crystal; theory; nearest-neighbour distance from adsorbate Ti to surface Ti [Å]; shortest Ti-Al distance (adsorbate Ti, surface Al) [Å]; shortest O-Al distance (adsorbate O, surface Al) [Å]; shortest C-Al distance (adsorbate C, surface Al) [Å]; longest C-C bond length in the adsorbate [Å]; longest Ti–O bond in the adsorbed species [Å]
Ti(CH3CH(CH3)O)3(CH3C(CH3)O) adsorbed on Al-terminated γ-TiAl(110); rev-vdW-DF2; 2.78; 2.79; 1.87; 2.13; 1.52; 2.08